Calculated properties

A chlorine-on-oxygen substitution in Ru$_2$BaO$_6$ [P-31m, trigonal] (doped with 16.7% chlorine) was studied in DFT-r2SCAN, where its lattice constant a equals 5.448 Å, its lattice constant c equals 5.660 Å, its mean distance from the doped site to its 2 nearest neighbours equals 2.529 Å and its change in volume per atom equals 7.899 %.

Within DFT-HSE06, a neutral selenium-site vacancy in In$_5$CuS$_4$Se$_4$ [P-42m, tetragonal] (28 atoms per supercell, pure elements as reference) (remark: doubtful: it includes the strain energy of another functional's geometry) is found to have a formation energy of 2.0 eV.

Within DFT-PBEsol, NiCu$_5$Sc$_2$Ge [Cm, monoclinic] is found to have a volume of 14 Å³/atom.

Within DFT-r2SCAN, SrAu2SiTe3Se [P1] is found to have a volume of 31 Å³/atom.

indium bismuthide(010) surface [Pmmn, orthorhombic] (t$_{film}$ = 8.5 Å) was studied in PET-OMat-S (machine-learned potential), where its surface energy equals 0.3 J/m2.

Within DFT-HSE06, ThNa$_2$As$_2$(10-11) surface [P-3m1, trigonal] (t$_{film}$ = 10.3 Å) is found to have an electron affinity of 4.2 eV.

A (10-10)-oriented slab of cadmium oxide (approximately 13 Å thick) was studied in DFT-HSE06, where its electron affinity equals 5.1 eV.

AlWO$_4$(010) surface [P2$_1$/c, monoclinic] (t$_{film}$ = 9.0 Å) was studied in HISS (remark: doubtful), where its calculated band gap equals 0.5 eV.

InAlMg$_5$Ca [C2/c, monoclinic] was studied in DFT-HSE06, where its calculated band gap equals 0.0 eV.

Within rVV10, a phosphorus-on-selenium substitution (next to 3 Zr) in PtZrSe$_2$Te$_2$ [P3m1, trigonal] (1/8 substitution) is found to have a substitution energy of 1.0 eV.

Sn$_2$VTi$_5$O$_2$ [Amm2, orthorhombic] was studied in DFT-r2SCAN, where its density of states within about 0.4 eV of the Fermi level equals 0.714 states/eV per atom.

The (110) surface of WRu3CoSi5 [P4mm] (6.2 Å film) was studied in r2SCAN+rVV10 (remark: doubtful: the k-mesh, or the interpolation on it, may be too coarse), where its work function equals 4.9 eV.